- Sc3Ir2Sn in P4/mmm, (101) surface, 9.0 Å film: HISS+SOC work function 3.3 eV
- GeC(11-20) in P-6m2, 8.0 Å film: PBEsol work function 4.9 eV
- Ir(0001) in P63/mmc, 4.4 Å film: WC work function 5.5 eV; vs expt.: Ir (Fm-3m): work function = 5.3 eV (clean surface in vacuum)
- GeTe2(110) in I-42d, 6.2 Å film: BEEF-vdW work function 4.8 eV
- ScGeSe3 in Cmc21, nanosheet, 1 layer: vdW-DF-C09 work function 5.8 eV
- CaCu2P2(100) in P4/nmm, 4.0 Å film: PBEsol work function 4.0 eV
- PuCoC2(010) in Amm2, 4.5 Å film: r2SCAN+SOC (remark: doubtful) work function 3.7 eV
- Zr5NO2, (110) slab, about 10 Å thick (on the ordered crystal's own axes), with S for the outermost O: HSE06 work function 3.3 eV
- Pt2NiAg(110) in P4/mmm, 5.8 Å film: optPBE-vdW work function 5.3 eV
- La6Co2Ni(11-20) in P-31m, 10.3 Å film: r²SCAN work function 2.6 eV
- MgRu2Sn2(100) in P4/mbm, 7.4 Å film: HSE06 work function 4.4 eV
- Ca2Pt2Ge in Fdd2, (100) surface, 9.7 Å film: HSE06 work function 3.5 eV